DFT (PBEsol) run on La3YO6 (No. 8), N_{O} (site 5 of 6), 8.33% N finished: unit-cell edge length a = 13.57 Å, b-axis lattice constant = 3.886 Å, lattice constant c = 6.618 Å, mean distance between the dopant and its 4 nearest neighbours = 2.365 Å, ΔV/V (per-atom volumes) = 0.712 %
DFT (PBE) run on Zn5Se2Te3 (No. 8), Al_{Zn} (site 1 of 5), 1 in 15 finished: unit-cell edge length a = 7.415 Å, b-axis lattice constant = 4.271 Å, lattice constant c = 17.45 Å, mean distance between the dopant and its 4 nearest neighbours = 2.679 Å, ΔV/V (per-atom volumes) = 1.472 %